Simulation summary

α-cristobalite SiO2(101) with 4.9 single silanols per nm², surface O atom (bonded to Si; accepting an H bond from N, accepting an H bond from O; level with the adsorbate-free surface's top heavy atom) beside reacted Nb(NtBu)(NEt2)3 (turned into C16H41N4Nb (with H2 from the slab, on O)), coverage 0.61 per nm² by r2SCAN on r2SCAN+rVV10 geometries (remark: other products may be lower) => atoms-in-molecules (AIM) charge on O in the ground state -1.53 e, Q$_{Bader}$ of O (final state, incl. core-hole charge) -0.86 e
baddeleyite-type HfO$_2$, Mg substitutional on Hf, charge state -2 by DFT-r2SCAN => net Bader charge of one oxygen atom located 2.0 Å from the centre of the defect -1.32 e, average partial charge from Bader analysis of 2 oxygen atoms 2.1 Å away from the defect center -1.31 e, net Bader charge of one oxygen atom located 2.2 Å from the centre of the defect -1.37 e, average partial charge from Bader analysis of 2 oxygen atoms 2.3 Å away from the defect center -1.37 e, net Bader charge of one oxygen atom located 2.5 Å from the centre of the defect -1.35 e, net Bader charge of one hafnium atom located 3.2 Å from the centre of the defect 2.63 e